{"compound": "a free-standing (001) film of 6 cation layers cut from monoclinic (P21/c) HfO2", "system": "2×1 cell, bare, doped with 1 Ca for Hf and 1 O vacancy per 53 Å² cell, dopants in the middle layers", "method": "one-shot HSE06 on r²SCAN+rVV10 orbitals and geometries", "remark": "not checked against measurements", "solution energy per Ca from rock-salt (B1) CaO, precipitating monoclinic HfO2 [eV per Ca]": 1.618}
{"compound": "a free-standing (001) film of 6 cation layers cut from monoclinic (P21/c) Hf0.5Zr0.5O2", "system": "Hf and Zr in alternate planes, 2×1 cell, bare, doped with 1 Ca for Hf and 1 O vacancy per 53 Å² cell, dopants in the outermost cation layer at the face with the lower vacuum level before doping", "method": "r²SCAN on r²SCAN+rVV10 geometries", "remark": "not checked against measurements", "solution energy per Ca from rock-salt (B1) CaO, precipitating monoclinic HfO2 [eV per Ca]": -0.826, "doping-induced change in the work function difference between faces (initially higher vacuum-level face minus initially lower) [eV]": 0.96}